formula; symmetry; case; functional; volume [Å³ per atom]
Hg4Ni; Im-3m; pressurized to 6 GPa; rev-vdW-DF2; 21.4